DFT results

crystal & symmetry & system & theory & remark & result \\
\hline
NiAl & Pm-3m & free-standing (110) nanofilm (thickness 0.61 nm), 3 atomic layers, with 8.6 N atoms/nm² adsorbed in an ordered layer on the top face, 300 K, current along [001] & r²SCAN & not checked against measurements; the adsorbed layer is unstable against desorbing as molecules & ballistic conductance per width (Fermi level shifted by -0.2 eV) 5.02 G₀/nm; ballistic conductance per width (Fermi level shifted by -0.1 eV) 4.65 G₀/nm; ballistic conductance per width (Fermi level shifted by +0.1 eV) 6.45 G₀/nm; ballistic conductance per width (Fermi level shifted by +0.2 eV) 6.29 G₀/nm \\
WSi$_2$ & I4/mmm & free-standing (110) nanofilm (thickness 1.82 nm), 8 atomic layers, 300 K, current along [1-1-1] & r²SCAN & not checked against measurements & ballistic conductance per width (Fermi level shifted by -0.2 eV) 9.10 G₀/nm; ballistic conductance per width (Fermi level shifted by -0.1 eV) 7.67 G₀/nm; ballistic conductance per width (Fermi level shifted by +0.1 eV) 7.15 G₀/nm; ballistic conductance per width (Fermi level shifted by +0.2 eV) 6.16 G₀/nm \\
Ru & P6$_3$/mmc & free-standing (0001) nanofilm (thickness 0.21 nm), 1 atomic layer, 300 K, current along [1-100] & RPBE on rescaled r²SCAN geometries & not checked against measurements & ballistic conductance per width (Fermi level shifted by -0.2 eV) 9.20 G₀/nm; ballistic conductance per width (Fermi level shifted by -0.1 eV) 9.05 G₀/nm; ballistic conductance per width (Fermi level shifted by +0.1 eV) 8.54 G₀/nm; ballistic conductance per width (Fermi level shifted by +0.2 eV) 8.51 G₀/nm \\
MoP & P-6m2 & free-standing (0001) nanofilm (thickness 1.11 nm), 7 atomic layers, both faces Mo-terminated, with 5.5 H atoms/nm² adsorbed in an ordered layer on the top face, 300 K, current along [11-20] & RPBE on rescaled r²SCAN geometries & not checked against measurements & ballistic conductance per width 8.27 G₀/nm; ballistic conductance per cross-sectional area 0.572 ×10¹⁵ S/m²; ratio to the bulk's ballistic conductance per area 0.946; ratio to the bulk's conductivity (at the same constant relaxation time) 0.437; ratio to the clean film's ballistic conductance (along the same crystal direction) 0.895 \\
Rh & Fm-3m & free-standing (110) nanofilm (thickness 0.27 nm), 2 atomic layers, 300 K, current along [001] & PBEsol on rescaled r²SCAN geometries & not checked against measurements & ballistic conductance per width (Fermi level shifted by -0.2 eV) 4.73 G₀/nm; ballistic conductance per width (Fermi level shifted by -0.1 eV) 4.57 G₀/nm; ballistic conductance per width (Fermi level shifted by +0.1 eV) 5.58 G₀/nm; ballistic conductance per width (Fermi level shifted by +0.2 eV) 6.25 G₀/nm \\
Cu & Fm-3m & free-standing (100) nanofilm (thickness 1.07 nm), 6 atomic layers, 300 K, current along [001] & RPBE on rescaled r²SCAN geometries & not checked against measurements & ballistic conductance per width 14.0 G₀/nm; ballistic conductance per cross-sectional area 0.982 ×10¹⁵ S/m²; ratio to the bulk's ballistic conductance per area 0.935; ratio to the bulk's conductivity (at the same constant relaxation time) 0.870 \\
Ag & Fm-3m & free-standing (111) nanofilm (thickness 0.47 nm), 2 atomic layers, 300 K, current along [1-21] & PBEsol on rescaled r²SCAN geometries & not checked against measurements & ballistic conductance per width 5.74 G₀/nm; ballistic conductance per cross-sectional area 0.950 ×10¹⁵ S/m²; ratio to the bulk's ballistic conductance per area 1.07; ratio to the bulk's conductivity (at the same constant relaxation time) 1.05 \\
MoSi2 & I4/mmm & free-standing 0.39 nm thick (001) film, 3 atomic layers, both faces Si-terminated and cut 1.29 Å above the next Mo layer, 300 K, current along [010] & PBEsol + non-self-consistent spin-orbit coupling on rescaled r²SCAN geometries & not checked against measurements; the relaxation wasn't fully converged; functionals differ widely on its moments; run without spin, though it may be magnetic & ballistic conductance per width 8.03 G₀/nm; ballistic conductance per cross-sectional area 1.60 ×10¹⁵ S/m²; ratio to the bulk's ballistic conductance per area 13.6; ratio to the bulk's conductivity (at the same constant relaxation time) 10.1 \\
Ir & Fm-3m & free-standing (111) nanofilm (thickness 0.67 nm), 3 atomic layers, with 7.8 N atoms/nm² adsorbed in an ordered layer on the top face, 300 K, current along [10-1] & PBEsol on rescaled r²SCAN geometries & not checked against measurements & ballistic conductance per width (Fermi level shifted by -0.2 eV) 12.2 G₀/nm; ballistic conductance per width (Fermi level shifted by -0.1 eV) 12.1 G₀/nm; ballistic conductance per width (Fermi level shifted by +0.1 eV) 11.3 G₀/nm; ballistic conductance per width (Fermi level shifted by +0.2 eV) 11.0 G₀/nm \\
CoSi2 & Fm-3m & free-standing 1.13 nm thick (110) film, 6 atomic layers, with 5 O atoms/nm² adsorbed in an ordered layer on the top face, 300 K, current along [001] & RPBE on rescaled r²SCAN geometries & not checked against measurements & ballistic conductance per width 6.33 G₀/nm; ballistic conductance per cross-sectional area 0.430 ×10¹⁵ S/m²; ratio to the bulk's ballistic conductance per area 0.546; ratio to the bulk's conductivity (at the same constant relaxation time) 0.263; ratio to the clean film's ballistic conductance (along the same crystal direction) 1.17 \\
CuAl$_2$ & I4/mcm & free-standing (110) nanofilm (thickness 0.57 nm), 5 atomic layers, both faces Al-terminated and cut 1.35 Å above the next Al layer, with 4.9 Cl atoms/nm² adsorbed in an ordered layer on the top face, 300 K, current along [001] & PBEsol on rescaled r²SCAN geometries & not checked against measurements & ballistic conductance per width 4.65 G₀/nm; ballistic conductance per cross-sectional area 0.636 ×10¹⁵ S/m²; ratio to the bulk's ballistic conductance per area 0.556; ratio to the bulk's conductivity (at the same constant relaxation time) 0.258; ratio to the clean film's ballistic conductance (along the same crystal direction) 0.676 \\
Al$_3$Sc & Pm-3m & free-standing (111) nanofilm (thickness 1.18 nm), 5 atomic layers, with 3.5 N atoms/nm² adsorbed in an ordered layer on the top face, 300 K, current along [1-21] & r²SCAN & not checked against measurements & ballistic conductance per width 4.61 G₀/nm; ballistic conductance per cross-sectional area 0.302 ×10¹⁵ S/m²; ratio to the bulk's ballistic conductance per area 0.538; ratio to the bulk's conductivity (at the same constant relaxation time) 0.246; ratio to the clean film's ballistic conductance (along the same crystal direction) 0.892 \\